DFT results

Experiment gives TaN (hexagonal) a Young's modulus of 590 GPa. δ-TaN (Fm-3m) was studied in DFT-r2SCAN, where its elastic shear modulus equals 117 GPa and its Young's modulus of elasticity equals 316 GPa. Within r2SCAN+rVV10 with HSE06 band edges, a film of Os (10-11) on 4H SiC (11-20) (remark: this method failed a lab check: a barrier's change between two metals on one substrate) is found to have a ΦBn of 1.91 eV and a ΦBp of 1.23 eV. Within r2SCAN+rVV10, P63/mmc GaS(0001) on P63/mmc WSe2(0001) is found to have a separation work of 0.251 J/m², a minimum interfacial distance of 3.54 Å and an interface dipole barrier of -0.00931 eV. Within HSE06 with spin–orbit coupling, GaSb/Al0.4375Ga0.5625As0.25Sb0.75 on AlAs0.25Sb0.75(001) is found to have a conduction band lineup (Al0.4375Ga0.5625As0.25Sb0.75 measured from GaSb) of 0.136 eV, a valence band lineup (GaSb measured from Al0.4375Ga0.5625As0.25Sb0.75) of 0.349 eV, a calculated band gap of GaSb of 0.650 eV and a calculated band gap of Al0.4375Ga0.5625As0.25Sb0.75 of 1.14 eV. a film of a-Be2La2O5 on 4H-SiC was studied in dielectric-dependent PBE0 (remark: a learned potential made the glass), where its calculated insulator bandgap Eg equals 5.90 eV. the Gd3Si5/Si (111) interface was studied in DFT-r2SCAN, where its interfacial energy equals 0.281 J/m². a film of Co2Si (001) on ZnSb2O6 (100) was studied in r2SCAN+rVV10 with HSE06 band edges (remark: this method failed a lab check: a barrier's change between two metals on one substrate), where its ΦBn equals -0.524 eV and its ΦBp equals 3.34 eV. a film of BiOCl (001) on GaP (110), coincidence cell 2 was studied in r2SCAN+rVV10, where its separation work equals 0.193 J/m², its minimum interfacial distance equals 3.39 Å and its interface dipole barrier equals -0.0956 eV. AgCd2GaS4 (010) deposited on hexagonal CdS (10-10) was studied in r2SCAN+rVV10 with HSE06 band edges, where its valence band lineup (AgCd2GaS4 measured from CdS) equals 0.268 eV and its conduction band lineup (AgCd2GaS4 measured from CdS) equals 0.302 eV. Within r2SCAN+rVV10, a film of NdMg2 (110) on AlSb (110) (remark: this method failed a lab check: work of separation) is found to have a separation work of 1.72 J/m². Within r2SCAN+rVV10, R-3m Y2C(10-14) on P4/mmm BaNb7O9(001) is found to have a separation work of 1.84 J/m², a minimum interfacial distance of 2.25 Å and a contact potential difference of -0.140 eV. monolayer TeO2 stacked on monolayer SnS2 was studied in r2SCAN+rVV10 with HSE06 band edges (remark: this method failed a lab check: barrier for holes), where its valence band lineup (SnS2 measured from TeO2) equals -0.760 eV. a film of LaSb (100) on SnO2 (100), coincidence cell 2 was studied in r2SCAN+rVV10 with HSE06 band edges (remark: this method failed a lab check: a barrier's change between two metals on one substrate), where its ΦBn equals -0.577 eV and its ΦBp equals 3.43 eV. a film of Ba3P2O8 (01-15) on BaAl2Te4 (100) was studied in r2SCAN+rVV10, where its separation work equals 0.456 J/m², its minimum interfacial distance equals 2.60 Å and its interface dipole barrier equals -1.25 eV. CaO (100) deposited on Rb2PtS2 (001) was studied in r2SCAN+rVV10 with HSE06 band edges, where its valence band lineup (CaO measured from Rb2PtS2) equals -1.34 eV and its conduction band lineup (CaO measured from Rb2PtS2) equals 1.56 eV. Within r2SCAN+rVV10, P6/mmm TaB2(0001) on P63/m Ca5P3O12F(0001) is found to have a minimum interfacial distance of 2.19 Å and an interface dipole barrier of 2.01 eV. a film of ZnO (11-20) on AlInP2 (112) [zincblende (110)] was studied in r2SCAN+rVV10, where its separation work equals 1.20 J/m², its minimum interfacial distance equals 1.68 Å and its interface dipole barrier equals 0.0161 eV. Within vdW-DF-cx, trigonal YMg2N2 (P-3m1, #164) is found to have a total magnetic moment per atom of 0.00 μB/atom. tetragonal barium yttrium tantalate (I4/m, #87) was studied in a fit to the RPA's screening (on r2SCAN's bands), where its range-separation parameter μ equals 1.40 Å⁻¹. Within r2SCAN+rVV10 with HSE06 band edges, an Ag (100) contact to single-layer arsenene (remark: this method failed a lab check: a barrier's change between two contacts, against spectra) is found to have a ΦBn of 0.536 eV and a ΦBp of 1.57 eV. Within r2SCAN+rVV10, a film of BaF2 (111) on BaMg2As2 (0001), coincidence cell 2 is found to have a separation work of 0.684 J/m², a minimum interfacial distance of 1.88 Å and an interface dipole barrier of -1.11 eV. Within r2SCAN+rVV10 with HSE06 band edges, SrP (10-10) deposited on SrAs (10-10) is found to have a valence band lineup (SrP measured from SrAs) of -0.261 eV and a conduction band lineup (SrP measured from SrAs) of 0.303 eV. Within r2SCAN+rVV10, a film of InP (110) on Ba4Ta2O9 (0001), coincidence cell 2 is found to have a separation work of 0.686 J/m², a minimum interfacial distance of 2.18 Å and an interface dipole barrier of 3.46 eV. Fm-3m TaC(100) on Pnma NiSi(111) was studied in r2SCAN+rVV10, where its separation work equals 2.49 J/m², its minimum interfacial distance equals 1.89 Å and its contact potential difference equals -1.13 eV.